According to r²SCAN with HSE06 band edges, TaN on BAs(001) (remark: this method failed a lab check: a barrier's change between two contacts on one III–V crystal; this method failed a lab check: a barrier's change between two nitrides or other such compounds on Si or Ge) has a Schottky barrier height for electrons of 1.24 eV and a Schottky barrier height for holes of 0.525 eV.

According to r²SCAN, a film of IrLa on a-ZrO₂ (remark: a learned potential made the glass; this method failed a lab check: effective work function on HfO₂) has an effective work function of 3.61 eV.

According to r²SCAN+rVV10, Im3̄m W(100) grown on I4̄3m Ca₄Al₆O₁₃(100) (remark: this method failed a lab check: work of separation) has a work of separation W_sep of 2.55 J m⁻².

At the r²SCAN+rVV10 with HSE06 band edges level, Pnma PdSi(111) on top of Fm3̄m CaO(100), fit 2 (remark: this method failed a lab check: a barrier's change between two metals on one substrate) shows a Schottky barrier height for electrons of 1.76 eV and a Schottky barrier height for holes of 3.55 eV.